HSE06 predicts that Nb2MnFeIr2Al2 [P-4m2] (+1.5% biaxial strain in the (001) plane) has a net magnetic moment of 0.1 μB per atom.

r²SCAN gives Al$_2$InAs$_3$ [Cmc2$_1$] (-1.5% uniaxial deformation along [001]) a volume of 24 Å³ per atom.

In experiments on unstrained Ni (Fm-3m), the saturation moment per atom is 0.62 μB (ground state). OFR2 predicts that Ni [Fm-3m] (+0.75% uniaxial strain along [111]) has a net magnetic moment of 0.7 μB per atom.

r²SCAN gives C15 HfFe$_2$ a density of states within about 0.2 eV of the Fermi level of 0.469 states/eV per atom, a spin polarisation near the Fermi level of -2.40 %, a shear modulus (Hill average) of 97.31 GPa, a Young's modulus (Hill average) of 241.2 GPa, an elastic constant C11 of 262.2 GPa and an elastic constant C12 of 100.3 GPa.